crystal	case	theory	d(O–H) of the new bond in the product [Å]
hydroxylated α-quartz SiO2(0001) (9.7 geminal silanols/nm²)	etch step (*O)Si(OH)3 + H3PO4(g) → *OH + Si(OH)3(OPO(OH)2)(g) (H3PO4 breaking the last Si-O back bond; once the site has reacted with 1 H2O), 1.44 nm² slab model	r2SCAN+rVV10	0.98